Computed values

crystal	space group	method	atomic volume [Å³/atom]
Pt2Pd	P-3m1	EAM (force field)	14.9
Ge7SiC8	P3m1	GFN1-xTB (tight binding)	13.2